[SevenNet-0+D3(BJ) (machine-learned potential)] InGaSSe (P-6m2), -3% uniaxial strain along [0001], other dimensions held: minimum optical phonon frequency ω_min at the Γ point (imaginary modes negative) = 22.64 cm⁻¹